DFT results

cubic InP in F4̄3m, magnesium on the indium sublattice at the P-core 90° Shockley partial dislocation, Burgers vector 1/6⟨112⟩, line along ⟨110⟩, glide plane (111), core structure: glide set, with the double-period reconstruction, one defect per 16.7 Å of line by dielectric-dependent r2SCAN hybrid on r2SCAN geometries (remark: the same calculation in r2SCAN missed its lab check in Si; includes the potential of a charged line, which depends on the cell) → defect–dislocation interaction energy at defect charge q = -1, with attraction counted as positive 0.60 eV
a-GaZnO (Ga:Zn = 5:1), O atom (bonded to 3 Ga and 1 Zn; 3.88 Å from the defect) at an O vacancy (charge +2; the missing O was bonded to 2 Ga and 2 Zn; nearest metals Ga at 2.2 Å, Ga at 2.4 Å, Zn at 2.5 Å, Zn at 2.8 Å and Ga at 3.4 Å) by DFT (r2SCAN) (remark: not checked against measurements; a learned potential made the glass; without the cell's charged background, about 0.2 eV higher per unit of positive charge; with the core hole its sign may differ) → O 1s binding energy shift in the initial-state approximation, relative to the O mean in the pristine film 0.09 eV, ΔEB(O 1s, initial state) with respect to the same site in the defect-free cell -0.18 eV
clean Si(001)-(2×1) surface, εxx = εyy = −1.5%, reaction Ga (adatom) + Si (top layer) → Ga (top layer) + Si (adatom) (an adatom's exchange into the top layer), 2.29 nm² slab cell by transition-state theory on rev-vdW-DF2//r2SCAN+rVV10 (remark: not checked against measurements; this method's largest rise lies between other states) → log10 of the rate constant in s⁻¹ at 400 °C 2.2, log10 of the rate constant in s⁻¹ at 600 °C 4.7, log10 of the rate constant in s⁻¹ at 800 °C 6.3, log10 of the rate constant in s⁻¹ at 1000 °C 7.4
hydroxylated m-HfO₂(1̄11) (2.3 terminal OH and 2.3 μ-OH per nm²), band of the bend of OH bonded to two Hf (the lower in wavenumber of 2 such; 2 modes per cell) at the reacting site before the step O-H* + SiH3(NSi2H6) → O-SiH3* + disilazane, lateral cell size 1.3 nm² by DFT (PBEsol) (remark: such values missed their lab check in r2SCAN+rVV10) → intensity-weighted mean harmonic frequency 1015 cm-1